DFT results

According to MACE-MPA-0 (machine-learned potential), O-site Cl (4-fold site) in T′-La2CuO4 (substituted fraction x = 1/20) has a substitution energy E_sub of 1.84 eV.
At the PET-OMAD-S (machine-learned potential) level, Al-site Zr (site 1 of 2) in D022 VAl3 (I4/mmm, #139) (substituted fraction x = 1/27) shows a substitution energy E_sub of 0.49 eV.